Computed values

DFT (PBEsol) predicts that F2 Ge1 N2 V1 [Pm, no. 6] has an average volume per atom of 12 Å3/atom.